Calculated properties

ordered W0.75Mo0.25S2 (Imm2), under biaxial strain of -1% in the (010) plane by rev-vdW-DF2 (remark: doubtful) -> m_e* 0.54 m_0
Lu2CCl2 (R-3m) by rev-vdW-DF2 -> m_e* 0.45 m_0
SnBeNa2P2 (P3m1) by DFT-r2SCAN -> m_e* 0.43 m_0
ZnAg2Ba2O2Se2 (I4/mmm) by TASK -> m_e* 0.21 m_0